First-principles data

* triclinic PbBiF₅ (space group P1): r2SCAN shifted to the HSE06 gap + spin-orbit coupling 589 nm refractive index along an indicatrix axis inclined at 54° to a 1.89, 589 nm refractive index along an indicatrix axis inclined at 20° to b 1.90, n (λ = 589 nm, E at 5° to c) 1.93